formula  symmetry  functional  result
Rh2Ir2Cu  P-3m1, #164  DFT (r2SCAN)  real permittivity ε′ at 633 nm -22; imaginary part of the dielectric function at 633 nm 30
Pu2(CN2)3  C2/m, #12  DFT (r2SCAN)  electron effective mass m_n* (density of states) 7.9 mₑ; conduction band effective density of states N_c at 300 K 5.6e+20 per cm³; ΔE to next CB (same spin) 0.04 eV; hole mass 3.0 mₑ; m*_DOS,h 4.0 mₑ; N_v at 300 K 2e+20 per cm³
La2AuO4  Cmce  DFT (r2SCAN)  plasma frequency 3.21 eV; r.m.s. Fermi speed 8.47 ×10⁵ m/s; product of electrical resistivity ρ and carrier mean free path λ 40.3 ×10⁻¹⁶ Ω m²; minimum unscreened plasma frequency 0.04 eV; ω_p,max 3.95 eV; product of resistivity and electron mean free path along the most favourable axis 26.8 ×10⁻¹⁶ Ω m²
La2MgVO6  P21/c  r²SCAN+U  Néel temperature 3.6 K; molecular-field ordering temperature 9.1 K; Curie–Weiss θ -8.2 K; magnon bandwidth 4.9 meV; fastest spin-wave speed 3.3 km/s
Ca3FeAlZr2SiO12  I-42d, #122  r²SCAN+U  11 component of the elastic stiffness tensor in Voigt notation 245 GPa; 12 component of the elastic stiffness tensor in Voigt notation 71.3 GPa; 13 component of the elastic stiffness tensor in Voigt notation 78.7 GPa; 33 component of the elastic stiffness tensor in Voigt notation 246 GPa; 44 component of the elastic stiffness tensor in Voigt notation 63.6 GPa; 66 component of the elastic stiffness tensor in Voigt notation 58.0 GPa
Pd6Al2P  P-62m, #189  DFT (r2SCAN)  resistivity–mean free path product along the worst axis 20.3 ×10⁻¹⁶ Ω m²
Ti3IrGa2  P4/mmm, #123  DFT (r2SCAN)  CIE L* 79; CIELAB red-green coordinate a* 1; CIELAB b* 4; CIELAB chroma C* 4
LiSr3IrO6  C2/c, #15  r²SCAN shifted to the HSE06 gap  n (E ∥ b, λ = 589 nm) 1.53; n(589 nm) at 15° from c 2.00; RI at 589 nm (vibration direction 18° from a) 3.41
Zr3Ga  Pm-3n  DFT (r2SCAN)  number of electrons in occupied 4d states per Zr atom 3.1; mean energy of the filled zirconium 4d states measured from the Fermi level -1.53 eV; number of electrons in occupied 4s states per Ga atom 1.2; mean energy of the filled gallium 4s states measured from the Fermi level -6.80 eV; number of electrons in occupied 4p states per Ga atom 2.5; mean energy of the filled gallium 4p states measured from the Fermi level -2.32 eV
Sc3AlO  Cmcm, #63  DFT (r2SCAN)  volume-normalised absorption cross-section of a small spherical particle in water over 400–700 nm 22 μm²/μm³; volume-normalised absorption cross-section of a small spherical particle in water over 700–1350 nm 7.9 μm²/μm³
Ca2FeIr4Si3  P-4m2, #115  DFT (r2SCAN)  maximum sphere-projected spin moment 3.02 Bohr magnetons
SrAu4ZnAl2  R-3m, #166  DFT (r2SCAN)  D(E_F) 0.32 per eV per atom